DFT results

Formula & Case & Theory & Remark & Result \\
\hline
clean tantalum (110) surface & reaction Me* → CH2* + H* (ligand's decomposition on a metal; following CH4 → Me* + H), 1.23 nm² surface cell & r²SCAN+rVV10 & - & net charge of the reacting C atom from Bader analysis of the transition state -0.82 e; net charge of the reacting H atom from Bader analysis of the transition state -0.25 e \\
otherwise H-covered 4H-SiC(11-20) & reaction AlCl3(g) → AlCl2* + Cl* (dissociative adsorption; AlCl2 goes to the C atom and Cl to the Si atom) at two bonded surface atoms (bare Si and bare C), 1.07 nm² cell & r²SCAN+rVV10 & the saddle covers only a later part of the step; charges from the smooth valence density & atoms-in-molecules (Bader) charge on the reacting carbon in the activated complex -2.78 e; atoms-in-molecules (Bader) charge on the reacting silicon in the activated complex 2.77 e; atoms-in-molecules (Bader) charge on the reacting aluminum in the activated complex 2.32 e; atoms-in-molecules (Bader) charge on the reacting chlorine in the activated complex -0.78 e \\